Computed values

| Crystal | Case | Functional | Remark | Result |
|---|---|---|---|---|
| the gas-phase ion-pair formation e⁻ + n-C3F7 → CF3CF2CF⁺ (rearranged) + F⁻ + e⁻ | parent molecule: heptafluoropropyl radical | B2GP-PLYP-D3(BJ)//ωB97X-D3(BJ) | not checked against measurements | thermochemical onset at 0 K 10.52 eV |
| mono-Cl-terminated Si(111), one Cl per top-layer Si | etch step Cl2(g) → Cl (held as an anion, near the surface but with no covalent bond to it) + Cl (on its neighbour Si and a further Si), with the surface's Si-Si parted (the first reaction of Cl2 near the Si-Si back bond of (*Si)3SiCl), 1.15 nm² supercell | r2SCAN+rVV10 | - | ZPE correction to the activation energy from the adsorbed state -0.01 eV; ΔZPE‡ (separated reactants → TS) 0.00 eV; zero-point energy correction to the pre-reaction adsorption energy 0.01 eV; change in zero-point energy from the separated reactants to the product 0.02 eV |